Simulation summary

amorphous SiO2 with a methylated surface, used as a model of SiOCH, having 2.8 Si-CH3 and 1.4 OH per square nanometer, reaction O-H* + Ru(PhEt)(Et-chd) → O-Ru(PhEt)(Et-chd·H)* (Ru(PhEt)(Et-chd) = (1-ethyl-1,4-cyclohexadiene)(ethylbenzene)ruthenium) at a full inhibitor layer of bis(dimethylamino)dimethylsilane (bound by SiMe2(NMe2)2 + H* → SiC4H12N* + C2H7N; 0.7 per nm²), 1.45 nm² surface unit cell; r2SCAN+rVV10 (remark: one patch of a glass that a learned potential made; the slab may have a lower form); q_B(reacting O, TS) from Bader charge analysis: -1.58 e; q_B(reacting H, TS) from Bader charge analysis: 0.10 e; q_B(reacting Ru, TS) from Bader charge analysis: 0.84 e; q_B(reacting C, TS) from Bader charge analysis: -0.06 e
amorphous TiO2 with 4.1 OH per 100 Å² of surface, reaction O-[C4H12NSi]* + Ru(EtCp)2 → O-Ru(EtCp)* + [C4H12NSi]EtCp* (Ru(EtCp)2 = bis(ethylcyclopentadienyl)ruthenium) at a full inhibitor layer of bis(dimethylamino)dimethylsilane (bound by SiMe2(NMe2)2 + H* → SiC4H12N* + C2H7N; 2.0 per nm²), less one molecule per cell,, 1.46 nm² surface unit cell; r2SCAN+rVV10 (remark: an unconfirmed saddle; one patch of a glass that a learned potential made); q_B(reacting O, TS) from Bader charge analysis: -1.33 e; q_B(reacting Si, TS) from Bader charge analysis: 2.95 e; q_B(reacting Ru, TS) from Bader charge analysis: 0.77 e; q_B(reacting C, TS) from Bader charge analysis: -0.39 e
amorphous HfO2 with 6.7 OH per 100 Å² of surface, reaction O-H* + Hf(NMe2)4 → O-Hf(NMe2)3* + HNMe2 (Hf(NMe2)4 = tetrakis(dimethylamido)hafnium), 1.19 nm² surface unit cell; r2SCAN+rVV10 (remark: one patch of a glass that a learned potential made); q_B(reacting O, TS) from Bader charge analysis: -1.37 e; q_B(reacting H, TS) from Bader charge analysis: 0.58 e; q_B(reacting Hf, TS) from Bader charge analysis: 2.52 e; q_B(reacting N, TS) from Bader charge analysis: -1.24 e
hydroxylated alpha-Al2O3 (0001) surface with 15.3 bridging OH groups per square nanometre, reaction O-H* + O-SiMe2(NMe2)* → (O)2SiMe2* + HNMe2 (later ligand exchange; following O-H* + SiMe2(NMe2)2 → O-SiMe2(NMe2)* + HNMe2; the grafted Si is bonded to one O of the surface), surface cell area 1.37 nm²; r2SCAN+rVV10; net charge of the reacting O atom from Bader analysis of the transition state: -1.61 e; net charge of the reacting H atom from Bader analysis of the transition state: 0.55 e; net charge of the reacting Si atom from Bader analysis of the transition state: 3.08 e; net charge of the reacting N atom from Bader analysis of the transition state: -1.35 e
hydroxylated ZrO2(-111) in the monoclinic phase, with 4.5 bridging OH/nm², reaction O-H* + Hf(NMe2)4 → O-Hf(NMe2)3* + HNMe2 (Hf(NMe2)4 = tetrakis(dimethylamido)hafnium) at a full inhibitor layer of butanal (bound by butanal + H* → C4H9O*; 3.0 per nm²), 1.33 nm² surface unit cell; r2SCAN+rVV10 (remark: an unconfirmed saddle); q_B(reacting O, TS) from Bader charge analysis: -1.37 e; q_B(reacting H, TS) from Bader charge analysis: 0.56 e; q_B(reacting Hf, TS) from Bader charge analysis: 2.46 e; q_B(reacting N, TS) from Bader charge analysis: -1.26 e